Calculated properties

silicon carbide (SiC) in P6₃mc, C recoil, 4H polytype, on one of the polytype's inequivalent sites, bonded to 4 Si, 192-atom cell at 0 K, kicked along [0.59 -1 0.41 -0.04], 34° from pointing at a bonded neighbour, on a line that passes 0.4 Å from the C atom 3.0 Å ahead by r²SCAN molecular dynamics (remark: not checked against measurements) => minimum recoil energy to leave any persistent lattice defect 28.4 eV, displacement threshold T_d for generating any Frenkel pair 28.4 eV
unpassivated Si(100) with a p(2×2) asymmetric-dimer structure compared to a-Al₂O₃ with 7.2 OH sites per square nanometer, initial uptake of BCl3 with no inhibitor, precursor at 10 Pa by transition-state theory on HSE06-D3(BJ)//r²SCAN+rVV10 (no better than guessing on published processes) (remark: r2SCAN+rVV10 missed its lab check on sticking probabilities; first steps on ideal surfaces, not a film's selectivity; one patch of a glass that a learned potential made; the limits are for a further step that takes 1 s or no time; the slab has a lower form; this approach missed its lab check on selectivity; uptake on bare Si may be too high) => lower bound for the base-10 logarithm of the ratio of uptake rates on clean, unterminated Si versus Al₂O₃ at 600 °C -2.5, upper bound of log₁₀ of the uptake rate on bare silicon relative to Al₂O₃ at 600 °C 0.0